When Mg$_{2}$O$_{3}$Zn (No. 164) (-0.8% uniaxial strain along [1-100]) is calculated with MACE-MPA-0 (machine-learned potential), the energy relative to the unstrained cell is 0.474 meV/atom and the uniaxial stress, positive in tension is -1.935 GPa.
When B1 AlN (-1% uniaxial strain along [111]) is calculated with DFT-PBEsol, the energy relative to the unstrained cell is 1.929 meV/atom and the uniaxial stress, positive in tension is -6.710 GPa.
We ran rev-vdW-DF2 on 3R graphite (C) (+2% biaxial strain in the (0001) plane, other dimensions held) and found that its energy relative to the unstrained cell is 24.66 meV/atom and its mean in-plane stress, positive in tension is 22.63 GPa.
We ran CHGNet 0.3.0 (machine-learned potential) on a two-dimensional (2D) nanosheet of InSe (+4% uniaxial strain along a shortest lattice vector) and found that its energy relative to the unstrained cell is 2.647 meV/atom and its uniaxial stress, positive in tension is 0.376 N/m.
When CoNi$_{2}$Si$_{6}$ (No. 71) (-0.75% biaxial strain in the (001) plane) is calculated with RPBE (remark: doubtful: it includes the strain energy of another functional's geometry), the energy relative to the unstrained cell is 8.528 meV/atom.
When In5PAs4 (I-4m2) (+4.5% biaxial strain in the (001) plane, other dimensions held) is calculated with DFT-PBE, the energy relative to the unstrained cell is 36.69 meV/atom and the mean in-plane stress, positive in tension is 4.093 GPa.
We ran DFT-r2SCAN on Ba2LaCu2TlO7 (Pmm2) (+0.5% uniaxial strain along [001]) and found that its energy relative to the unstrained cell is 0.153 meV/atom and its uniaxial stress, positive in tension is 0.631 GPa.
When WMoS3Se (P3m1) (-1.5% biaxial strain in the (0001) plane, other dimensions held) is calculated with GFN1-xTB (tight binding) (remark: doubtful: it relaxed to a cell whose proportions differ from the given one's by over 8%), the energy relative to the unstrained cell is 5.290 meV/atom and the mean in-plane stress, positive in tension is -3.283 GPa.
We ran DFT-PBE on Al$_{4}$MgO$_{8}$Zn (No. 216) (+2.25% biaxial strain in the (001) plane, other dimensions held) and found that its energy relative to the unstrained cell is 11.57 meV/atom and its mean in-plane stress, positive in tension is 8.375 GPa.
We ran PET-MAD-S 1.6 (machine-learned potential) on a two-dimensional (2D) nanosheet of NbS$_{2}$Se$_{2}$W (+0.8% biaxial strain in its plane) and found that its energy relative to the unstrained cell is 1.570 meV/atom and its mean in-plane stress, positive in tension is 0.971 N/m.
When rock-salt LaSb (No. 225) (+2% biaxial strain in the (001) plane) is calculated with PET-OMat-S (machine-learned potential), the energy relative to the unstrained cell is 10.50 meV/atom and the mean in-plane stress, positive in tension is 2.278 GPa.
We ran SevenNet-l3i5 (machine-learned potential) on Hf$_{2}$N$_{6}$TaZr$_{3}$ (No. 156) (-4.5% biaxial strain in the (0001) plane, other dimensions held) and found that its energy relative to the unstrained cell is 104.4 meV/atom and its mean in-plane stress, positive in tension is -34.91 GPa.
When MgO$_{10}$Sn$_{4}$Zn (No. 38) (+2% biaxial strain in the (001) plane, other dimensions held) is calculated with rigid-ion Morse (force field), the energy relative to the unstrained cell is 11.35 meV/atom and the mean in-plane stress, positive in tension is 6.666 GPa.
When GeSn (No. 53) (+0.5% biaxial strain in the (001) plane) is calculated with GFN1-xTB (tight binding), the energy relative to the unstrained cell is 0.423 meV/atom and the mean in-plane stress, positive in tension is 0.363 GPa.
When CdIn4As4S (R3m) (+0.5% biaxial strain in the (10-10) plane) is calculated with DFT-PBEsol, the energy relative to the unstrained cell is 0.341 meV/atom and the mean in-plane stress, positive in tension is 0.451 GPa.
When a two-dimensional (2D) nanosheet of Mo$_{2}$SSe$_{3}$ (+3.2% uniaxial strain along a shortest lattice vector, other dimensions held) is calculated with GFN1-xTB (tight binding), the energy relative to the unstrained cell is 7.568 meV/atom and the uniaxial stress, positive in tension is 2.262 N/m.
When L21 Fe$_{2}$SnTi (+0.5% biaxial strain in the (001) plane) is calculated with LAK, the energy relative to the unstrained cell is 0.922 meV/atom and the mean in-plane stress, positive in tension is 2.133 GPa.
When A15 SiV$_{3}$ (No. 223) (+1.5% biaxial strain in the (001) plane, other dimensions held) is calculated with DFT-PBEsol, the energy relative to the unstrained cell is 6.800 meV/atom and the mean in-plane stress, positive in tension is 6.158 GPa.
We ran PET-MAD-S 1.6 (machine-learned potential) on BaNiS$_{2}$ (No. 129) (-1% uniaxial strain along [001]) and found that its energy relative to the unstrained cell is 0.671 meV/atom and its uniaxial stress, positive in tension is -1.007 GPa.
We ran PET-OMAD-S+D3(BJ) (machine-learned potential) on Mo$_{3}$S$_{6}$Te$_{2}$W (No. 44) (+3% biaxial strain in the (010) plane, other dimensions held) and found that its energy relative to the unstrained cell is 25.72 meV/atom and its mean in-plane stress, positive in tension is 6.964 GPa.
We ran SevenNet-0 (machine-learned potential) on O$_{4}$SiSn (No. 5) (+0.8% uniaxial strain along [010]) and found that its energy relative to the unstrained cell is 0.151 meV/atom and its uniaxial stress, positive in tension is 0.221 GPa.
We ran DFT-PBEsol on tetragonal perovskite BaO$_{3}$Ti (+2% uniaxial strain along [100], other dimensions held) and found that its energy relative to the unstrained cell is 4.507 meV/atom and its uniaxial stress, positive in tension is 5.517 GPa.
When a two-dimensional (2D) nanosheet of Bi$_{2}$GeTe$_{4}$ (+3% biaxial strain in its plane) is calculated with DFT-PBE, the energy relative to the unstrained cell is 13.00 meV/atom and the mean in-plane stress, positive in tension is 2.756 N/m.
We ran PW91 on rhombohedral Bi (+3% uniaxial strain along [1-100], other dimensions held) and found that its energy relative to the unstrained cell is 6.664 meV/atom and its uniaxial stress, positive in tension is 1.848 GPa.
We ran PBEsol+D3 on wurtzite GaAs (P63mc) (-1.5% biaxial strain in the (0001) plane) and found that its energy relative to the unstrained cell is 5.633 meV/atom and its mean in-plane stress, positive in tension is -2.705 GPa.
When CFe$_{3}$ (No. 62) (+1.5% biaxial strain in the (100) plane, other dimensions held) is calculated with MACE-MPA-0 (machine-learned potential), the energy relative to the unstrained cell is 5.978 meV/atom and the mean in-plane stress, positive in tension is 6.673 GPa.
When LuAgV4O12 (P-1) (-0.5% biaxial strain in the (001) plane) is calculated with MACE-MPA-0 (machine-learned potential), the energy relative to the unstrained cell is 0.237 meV/atom and the mean in-plane stress, positive in tension is -0.499 GPa.
When Fe$_{4}$Ni$_{3}$Pt (No. 123) (+6.75% shear strain between [001] and [110]) is calculated with EAM (force field), the energy relative to the unstrained cell is 15.78 meV/atom and the shear stress is 6.487 GPa.
We ran PET-OMat-S+D3(BJ) (machine-learned potential) on P$_{2}$Pd$_{3}$S$_{8}$ (No. 164) (-1.5% biaxial strain in the (0001) plane) and found that its energy relative to the unstrained cell is 0.977 meV/atom and its mean in-plane stress, positive in tension is -0.508 GPa.
When O$_{3}$W (No. 221) (-1.5% uniaxial strain along [110], other dimensions held) is calculated with DFT-PBEsol, the energy relative to the unstrained cell is 4.302 meV/atom and the uniaxial stress, positive in tension is -6.431 GPa.
When O$_{6}$Pb$_{2}$SSe (No. 6) (+1% biaxial strain in the (010) plane) is calculated with SevenNet-0 (machine-learned potential), the energy relative to the unstrained cell is 0.761 meV/atom and the mean in-plane stress, positive in tension is 0.723 GPa.
We ran DFT-PBE on InP (-3% uniaxial strain along [110]) and found that its energy relative to the unstrained cell is 6.562 meV/atom and its uniaxial stress, positive in tension is -2.667 GPa.